Calculated properties

formula & case & method & remark & effective Bader charge at the TS geometry of the C atom taking part in the reaction [e] & effective Bader charge at the TS geometry of the H atom taking part in the reaction [e] & effective Bader charge at the TS geometry of the N atom taking part in the reaction [e] \\
\hline
α-cristobalite SiO$_2$(101) at a hydroxyl coverage of 4.9 nm⁻² (one OH per silanol Si) & reaction O-Ta(NMe2)4* + NH2 → O-Ta(NMe2)3(NMeCH2)* + NH3 (hydrogen abstraction by a radical; following O-H* + Ta(NMe2)5 → O-Ta(NMe2)4* + HNMe2; the grafted Ta is bonded to one O of the surface), 1.63 nm² cell & r2SCAN+rVV10 & charges from the smooth valence density & 0.46 & 0.14 & -0.96 \\